First-principles data

CuO (P42/mmc) by PBE => ρ 5.898 g/cc, average nearest-neighbor distance 1.958 Å, a 2.949 Å, c-axis lattice parameter 5.151 Å, ⟨d⟩ from the Cu site to its 4 NNs 1.958 Å [observed: CuO (monoclinic, C2/c): density = 6.4 g/cm³ (298 K)]